Computed values

| formula | symmetry | case | theory | remark | result |
|---|---|---|---|---|---|
| LiIrSe2 | R-3m, No. 166 | -3% biaxial strain in the (11-20) plane | PET-OMAD-S (machine-learned potential) | - | energy relative to the unstrained cell 11.38 meV/atom; mean in-plane stress, positive in tension -3.555 GPa |
| BaSr5SSe3Te2 | Cm, No. 8 | -0.8% uniaxial strain along [100] | DFT-r2SCAN | - | energy relative to the unstrained cell 0.538 meV/atom; uniaxial stress, positive in tension -0.650 GPa |
| In3Ga2P2Sb3 | C2, No. 5 | +1.6% biaxial strain in the (010) plane | MACE-MPA-0 (machine-learned potential) | - | energy relative to the unstrained cell 2.789 meV/atom; mean in-plane stress, positive in tension 0.945 GPa |
| CaLaRu2Sn2 | P4mm, No. 99 | +3% biaxial strain in the (001) plane | MACE-MPA-0 (machine-learned potential) | - | energy relative to the unstrained cell 17.43 meV/atom; mean in-plane stress, positive in tension 3.698 GPa |
| Cd2HgZn3S6 | P3m1, No. 156 | +1% biaxial strain in the (10-10) plane | Stillinger-Weber (force field) | - | energy relative to the unstrained cell 1.895 meV/atom; mean in-plane stress, positive in tension 1.341 GPa |
| Ca2BiBr | R-3m, No. 166 | +1% uniaxial strain along [0001] | DFT-PBEsol | - | energy relative to the unstrained cell 0.238 meV/atom; uniaxial stress, positive in tension 0.244 GPa |
| CdZn4Se4Te | R3m, No. 160 | +1.6% biaxial strain in the (11-20) plane, other dimensions held | DFT-r2SCAN | - | energy relative to the unstrained cell 5.308 meV/atom; mean in-plane stress, positive in tension 2.054 GPa |
| η-AuSn4 | Ccce | +3% uniaxial strain along [100], other dimensions held | DFT-HSE06 | doubtful | energy relative to the unstrained cell 6.295 meV/atom |
| ordered Si0.5Ge0.25Sn0.25 | R3m, No. 160 | +1.6% biaxial strain in the (0001) plane | GFN1-xTB (tight binding) | - | energy relative to the unstrained cell 5.104 meV/atom; mean in-plane stress, positive in tension 2.067 GPa |
| ZnBeSe2 | I-42d, No. 122 | +1.5% shear strain between [110] and [001] | DFT-r2SCAN | - | energy relative to the unstrained cell 0.746 meV/atom; shear stress 0.806 GPa |
| GdScO3 | Pnma | -1% uniaxial strain along [001] | MACE-MPA-0 (machine-learned potential) | - | energy relative to the unstrained cell 0.825 meV/atom; uniaxial stress, positive in tension -2.060 GPa |
| CaMg2Ag2 | I4/mmm | +2% biaxial strain in the (100) plane | DFT-HSE06 | doubtful: the k-mesh, or the interpolation on it, may be too coarse | energy relative to the unstrained cell -0.046 meV/atom; mean in-plane stress, positive in tension 0.345 GPa |
| CsLaTe2 | R3m | -1.2% uniaxial strain along [11-20] | MACE-MPA-0+D3(BJ) (machine-learned potential) | - | energy relative to the unstrained cell 0.677 meV/atom; uniaxial stress, positive in tension -0.423 GPa |
| ordered MgS0.2Se0.8 | I4/mmm, No. 139 | +1.5% biaxial strain in the (001) plane, other dimensions held | PET-OMat-S (machine-learned potential) | - | energy relative to the unstrained cell 4.221 meV/atom; mean in-plane stress, positive in tension 2.128 GPa |
| ordered Sn0.375Ge0.625 | P-4m2, No. 115 | +1.5% biaxial strain in the (110) plane, other dimensions held | DFT-HSE06 | - | energy relative to the unstrained cell 5.037 meV/atom; mean in-plane stress, positive in tension 1.896 GPa |
| CoGe2 | Cmce | -1.5% biaxial strain in the (100) plane | PET-MAD-S 1.6 (machine-learned potential) | - | energy relative to the unstrained cell 5.191 meV/atom; mean in-plane stress, positive in tension -3.937 GPa |